Computed values

InGaZnO4 in a low-density amorphous state at 5.53 g/cm³, O atom (bonded to 2 In and 2 Zn; 3.42 Å from the defect) at interstitial H (charge -1; as a hydroxyl; nearest metals Zn at 2.4 Å, Ga at 2.5 Å, In at 2.5 Å, In at 2.8 Å and Ga at 3.2 Å)
functional: LAK on r²SCAN geometries
remark: such values missed their lab check; a learned potential made the glass; metals trap two of the electrons, and in HSE06 such forms are almost never as stable as charge +1; includes a lasting rearrangement of the glass; the sign means little, as η is near 1
NQCC C_Q for ¹⁷O: -2.78 MHz